Computed values

Crystal, Symmetry, Theory, Result
C14H14OSe, "P-1, No. 2", r2SCAN+rVV10, volume 10 A^3/atom
BaLaBr5, C2/c, r2SCAN+rVV10, ΔEf -2.4 eV atom⁻¹
Ba2Ag2Se3, C2/m, HSE06 hybrid DFT, calculated energy gap 2.0 eV
CaLa2Pd9, P4/mmm, r2SCAN meta-GGA, density of states at the Fermi level 0.34 per eV per atom